Q: What does r2SCAN meta-GGA give for Hf6Fe2N (space group P21/c)?
A: The density of states at the Fermi level is 0.65 per eV per atom.

Q: What does r2SCAN meta-GGA give for CoRhPd2As2 (space group P-4m2)?
A: The reflectance (λ = 450 nm) is 45 %, the reflectance (λ = 550 nm) is 51 %, the reflectance (λ = 633 nm) is 54 % and the reflectance (λ = 650 nm) is 54 %.

Task: estimate the r2SCAN meta-GGA result for MgPd₆Ga (space group Cmmm).
Answer: plasma frequency 4.45 eV, root mean square (RMS) electron velocity on the Fermi surface 4.50 ×10⁵ m/s, ρλ 12.7 ×10⁻¹⁶ Ω m², lowest plasma frequency ω_p 3.79 eV, largest principal value of ω_p 5.05 eV and ρ × λ (best axis) 9.93 ×10⁻¹⁶ Ω m²

Q: What does r2SCAN meta-GGA give for Ba₂ErCu₄O₈ (space group Cmmm)?
A: The bulk modulus B is 119 GPa.